Task: estimate the DFT (r2SCAN) result for Zr6NiZn2 in P-62m.
Answer: mean Bader charge (Zr) 0.80 e, mean Bader charge (Ni) -1.96 e and mean Bader charge (Zn) -1.41 e

Task: estimate the DFT (r2SCAN) result for K2Zr(IO3)6 in R-3.
Answer: bulk modulus 27 GPa

Task: estimate the DFT (r2SCAN) result for SrIr2GaGe in P4/nmm.
Answer: states at the Fermi level 0.35 per eV per atom

Q: What does DFT (r2SCAN) give for Sr2MnHfS5 in Cmc21?
A: The energy of formation is -1.94 eV per atom.